Calculated properties

Calculations on interstitial Cl in amorphous Ga-Zn oxide (Ga:Zn = 1:5) (mean over 3 sites with 3 Zn around the defect's anion, Fermi level at the conduction band minimum, against ½Cl2) with hybrid DFT (HSE06) (remark: a learned potential made the glass; not checked against measurements) yield a formation energy in charge state -1 of -1.06 eV. Calculations on an isolated neutral Ne–I atom pair (lowest electronic state found, the interaction energy over the bare nuclei's repulsion) with scalar-relativistic r²SCAN (remark: not checked against measurements) yield a screening function of the repulsive pair potential at 0.2 Å of 0.249, a screening function of the repulsive pair potential at 0.25 Å of 0.192, a screening function of the repulsive pair potential at 0.3 Å of 0.153, a screening function of the repulsive pair potential at 0.35 Å of 0.124, a screening function of the repulsive pair potential at 0.4 Å of 0.102 and a screening function of the repulsive pair potential at 0.45 Å of 0.0825. With DFT (PBEsol), we obtain for CrB-type yttrium monosilicide (remark: not checked against measurements) a G/A (ballistic) across (001) of 0.718 ×10¹⁵ S/m², a G/A (ballistic) across (100) of 0.200 ×10¹⁵ S/m², a G/A (ballistic) across (010) of 0.301 ×10¹⁵ S/m², a G/A (ballistic) across (110) of 0.220 ×10¹⁵ S/m², a G/A (ballistic) across (101) of 0.554 ×10¹⁵ S/m² and a G/A (ballistic) across (011) of 0.680 ×10¹⁵ S/m². Calculations on the reaction IrCp(CO)2(g) + SiHCl3(g) + 3/2 H2(g) → IrSi(s) + CpH(g) + 2 CO(g) + 3 HCl(g) with rev-vdW-DF2 (remark: this method missed its lab check, putting depositions too far uphill) yield an electronic contribution to the reaction energy of 2.06 eV, a Gibbs reaction energy at 200 °C, all gases at 1 bar each of 0.26 eV, a Gibbs reaction energy at 300 °C, all gases at 1 bar each of -0.10 eV and a Gibbs reaction energy at 400 °C, all gases at 1 bar each of -0.46 eV. With DFT (r2SCAN), we obtain for a Ga atom (neighbours O at 1.84, 1.86, 1.86 and 1.87 Å; nearest metal In at 2.94 Å) in a-In–Ga–Zn–O with cation ratio In:Ga:Zn = 2:1:1 (defect-free, quenched sample 7) (remark: not checked against measurements; a learned potential made the glass) a Ga 1s binding energy shift without final-state effects, relative to the Ga average in the defect-free film of -0.13 eV. Calculations on aqueous [MoO2Cl2(H2O)2] (distorted octahedral, singlet) with B3LYP-D4/C-PCM with no outer waters yield a largest harmonic wavenumber of 3811 1/cm. With hybrid DFT (HSE06), we obtain for nitrogen substituting for oxygen in amorphous InGaZnO₄ generated with a cooling rate of 270 K/ps (at an O site originally bonded to Ga at 1.84 Å, Zn at 2.05 Å, In at 2.14 Å, Zn at 2.18 Å, Fermi level at the conduction band minimum, against ½N2 and ½O2) (remark: a learned potential made the glass; not checked against measurements, and a related check on crystals missed; one site in one model) a formation energy in charge state +1 of 6.28 eV and a formation energy in charge state -1 of 3.79 eV. With rev-vdW-DF2//r²SCAN+rVV10, we obtain for the removal of one surface atom as TiCl4(g) on rearranged form of bare C54-TiSi2(001), after adsorbing 7.7 Cl per nm² (1.57 nm² cell) (remark: not checked against measurements; a rebuilt layer, which a real surface needn't reach; an upper bound) a ΔE_rem (minimum over sites found, any ligands supplied by the surface) of 1.02 eV. Calculations on HfCl₄ adsorbed on Cl-terminated Ge(100)-(2×1) with one Cl per dimer atom (coverage 0.78 per nm², intact) with RPA@PBEsol//r²SCAN+rVV10 (remark: not checked against measurements) yield an adsorption energy E_ads (negative = exothermic) of -0.32 eV. With DFT (r2SCAN), we obtain for Pd on Ti's site in rock-salt TiC (Fm-3m) (remark: not checked against measurements) a defect relaxation volume of 0.9 Å3, a dE_f/dε for biaxial strain in the (001) plane, tension positive of -22 meV/% and a slope of defect formation energy vs. axial tensile strain, uniaxial stress in the [100] direction of -9 meV/%. Calculations on an O atom (in C2H3O2; bonded to C, and to Zn of the surface; one of 2 alike) of reacted acetic acid (split into C2H3O2 (on Zn) and H (on O)) on hydroxylated wurtzite ZnO(0001), with 5.6 bridging OH per nm² (coverage 0.92 per nm²) with PBEsol ΔSCF on r²SCAN+rVV10 geometries (remark: the slab has an unscreened polarization field; the slab's own field lowers the top's lines by roughly 0.2 eV against the substrate's; other products may be lower) yield an O 1s core-electron binding energy (CEBE) from the adsorbate-free substrate's vacuum level on a scale anchored to one measured line of 535.23 eV and an O 1s binding energy shift relative to the substrate peak of 1.71 eV. With r²SCAN+rVV10, we obtain for an F atom (bonded to Mo, and to Ta of the surface; one of 4 alike) of intact adsorbed MoF6 on distorted form of the adsorbate-free c-TaN(100) surface (coverage 0.65 per nm²) (remark: the thin slab distorts; the surface is metastable, as it has a lower form; at best metastable, as a reacted form is lower) a F–Mo bond length of 2.10 Å, a fluorine–tantalum bond distance to the surface of 2.06 Å and a perpendicular height above the outermost heavy atom of the adsorbate-free substrate of 1.4 Å. With optB86b-vdW, we obtain for an antiparallel bilayer of BN in Ab Ac stacking (sites lettered from the bottom, anions in capitals) (remark: not checked against measurements; sensitive to the choice of valence shells) an energy relative to Ab Ba stacking of 24.18 meV per unit cell and an interlayer separation measured between the facing planes of atoms of 3.515 Å. Calculations on a rutile cell of 8 TiO₂ formula units with 2 Ti replaced with Y and 1 O atom removed (lowest arrangement found, (110) film clamped to the lattice of RuO2, space group Cm) with r²SCAN+rVV10 (remark: not checked against measurements; the rutile cell is partly reconstructed; for one orientation of the dopants) yield a mean titanium–ligand distance of 1.906 Å, a minimum bond length around Ti of 1.769 Å, an ECoN(Ti) of 5.1, a largest deviation of Ti from its ideal lattice site of 0.62 Å, a mean yttrium–ligand distance of 2.248 Å and a minimum bond length around Y of 2.186 Å. With B2GP-PLYP-D3(BJ)//ωB97X-D3(BJ), we obtain for gaseous CoO(OH) (name: hydroxooxocobalt) (remark: the triplet is spin-contaminated, so the true gap may differ much) a quintet-to-triplet electronic energy change of 0.92 eV. With transition-state theory on optB88-vdW//r²SCAN+rVV10, we obtain for 1-hexene adsorbed on clean (111) surface of copper (0.88 nm² cell) (remark: not checked against measurements) an Arrhenius parameter Ea of molecular desorption at 250 °C of 0.69 eV, a log10 of the molecular desorption rate constant in s⁻¹ at 150 °C of 9.2, a log10 of the molecular desorption rate constant in s⁻¹ at 250 °C of 10.8, a log10 of the molecular desorption rate constant in s⁻¹ at 350 °C of 11.9 and a log10 of the molecular desorption rate constant in s⁻¹ at 450 °C of 12.6. With r²SCAN-D4/SMD//B3LYP-D4, we obtain for the aqueous-phase reaction of F⁻ with SiH₂(SiH₃)-SiH₃ (Si cluster model) that breaks the Si-Si bond (3 further explicit waters, etchant at 1 mol/L, associative path) (remark: this method missed its lab check; rough, as its top isn't a saddle) a free energy of activation ΔG_act (25 °C, max. rise from reactants or any prior minimum) of 103.8 kJ mol⁻¹ and a log10 of the Eyring rate constant per bond (s⁻¹) at 25 °C and 1 M etchant of -5.4. With PBEsol ΔSCF on r²SCAN geometries, we obtain for the fluorine–tin complex (FO–SnHf) in monoclinic hafnium oxide (P2₁/c) (charge -1, on the O site with 3 Hf at 2.04 to 2.14 Å, atom: F with 2 Hf at 2.05 to 2.19 Å, 1 Sn at 2.38 Å and 2 O at 2.41 to 2.64 Å, part of the defect) (remark: such values missed their lab check, which had only other elements) a ΔEB(F 1s) relative to F_O (q = +1) of -1.06 eV. Calculations on the dissociation of MoOClI into MoOI and Cl in the gas phase with PBE0-D3(BJ)//ωB97X-D3(BJ) (remark: not checked against measurements) yield an energy required to break the bond at T = 0 K of 4.42 eV. Calculations on HCOO adsorbed on Mo(110) precovered with 10.7 O per nm² (1.12 nm² cell) with rev-vdW-DF2 (remark: the layer has a lower arrangement that the search missed) yield a d(O_ads–Mo_surf), shortest of 2.15 Å, a longest O–C bond in the adsorbed species of 1.29 Å and a r(C–H) within the adsorbate of 1.10 Å. With DFT (r2SCAN), we obtain for (0001) cleavage with Mg replacing Ru atoms at the fracture plane in hexagonal ruthenium (P6₃/mmc) (3.95 Mg per nm² or 1 per 4 primitive cells of the plane, neutral cell, cut between atomic planes 2.13 Å apart) (remark: this method missed its lab check) a change in relaxed ideal work of fracture per Mg atom (energy at the new surface minus that in the bulk, negative if embrittling) of -1.50 eV and a relative change in relaxed W_sep vs. the pure crystal of -16.6 %. Calculations on an isolated neutral Cl–Ru atom pair (lowest electronic state found, relative to the separate atoms) with scalar-relativistic ωB97M-V (remark: not checked against measurements) yield a pair interaction energy at an interatomic distance of 0.25 Å of 8046.1 eV, a pair interaction energy at an interatomic distance of 0.3 Å of 5323.2 eV, a pair interaction energy at an interatomic distance of 0.35 Å of 3704.7 eV, a pair interaction energy at an interatomic distance of 0.4 Å of 2584.8 eV, a pair interaction energy at an interatomic distance of 0.45 Å of 1845.7 eV and a pair interaction energy at an interatomic distance of 0.5 Å of 1356.2 eV. With DFT (r2SCAN), we obtain for cubic tungsten (Im3̄m) (in uniaxial strain normal to (110), lateral lattice held) a ΔV/V0 at 18% tensile strain of 18.0 % and a ΔV/V0 at 21% tensile strain of 21.0 %. With ωB97M-V//ωB97X-D3(BJ), we obtain for gas-phase bond cleavage in C₂H₅Br⁺ yielding neutral H and a rearranged isomer of CH₂BrCH₂⁺ (parent molecule: bromoethane) (remark: not checked against measurements) a reaction energy for dissociation at 0 K of 1.68 eV.